First-principles data

BaHo3(OH)10F·H2O in P1, #1 was studied in HSE06 (remark: 4f levels left out), where its theoretical lowest direct bandgap equals 6.38 eV.

Within r2SCAN, Mn2Si in P6_3/mmc, #194 is found to have a theoretical band gap of 0.0 eV.

Within r2SCAN, CsTa68S8 in P4/mmm is found to have a volume of 19 Å³/atom.

Within HSE06, PtSbP in P213 is found to have an enthalpy of formation of -0.6 eV/atom.